- aqueous species Au(C₂H₄NO₂)(OH)⁻, linear, singlet, ligand bound by 1 amine N; ligand, in any protonation state: glycinate: ωB97M-V/SMD//B3LYP-D4 with no outer waters Au–N(amino) WBI 0.39, WBO(Au–OH) 0.43